First-principles data

| formula | symmetry | case | theory | remark | result | observed |
|---|---|---|---|---|---|---|
| chromatite (CrCaO4) | - | -0.75% (001) biaxial strain | GGA-PBE | without LO-TO splitting | highest Γ-point phonon frequency 916 cm-1 | - |
| PtCoSi | F-43m | - | SevenNet-l3i5 (machine-learned potential) | - | Voigt–Reuss–Hill shear modulus 36.65 GPa; Hill Young's modulus EH 103.3 GPa; stiffness matrix element C11 267.0 GPa; stiffness matrix element C12 152.1 GPa; stiffness matrix element C44 26.91 GPa; VRH Poisson's ratio 0.410 | - |
| chalcopyrite CuGaTe2 | I-42d | -0.8% biaxial strain in the (001) plane | GGA-PBE | - | lattice parameter a 6.047 Å; cell parameter along the c axis 12.27 Å; theoretical density 5.750 g/cc; average nearest-neighbour interatomic distance 2.609 Å; minimum distance from Ga to its nearest neighbors 2.679 Å; d_max from Ga to its first coordination shell 2.679 Å | unstrained CuGaTe2 (chalcopyrite, I-42d): a = 6.013, c = 11.92 Å, density 5.87 g/cm³ |
| InGaAl2Se6 | R3 | +1.2% biaxial strain in the (0001) plane | optB88-vdW | - | V/N 23.4 Å^3/atom | - |
| palmierite-type Sr3P2O8 | - | -1% axial strain in the [11-20] direction | GGA-PBEsol | - | hole eff. mass (directional harmonic avg.) 1.947 m0; strain energy per atom 0.496 meV atom⁻¹; σ (uniaxial, tension positive) -1.213 GPa | - |
| η-Cu2In | P63/mmc | - | PET-OMat-S (machine-learned potential) | - | V/N 15.4 Å^3/atom | - |
| Nb2VCN2 | Immm, orthorhombic | - | GGA-PBE | doubtful | ΔHf -0.85 eV atom⁻¹ | - |
| tetragonal ZrO2 | - | -3.6% (110) biaxial strain | BLYP | doubtful | hole eff. mass (directional harmonic avg.) 1.107 m0 | - |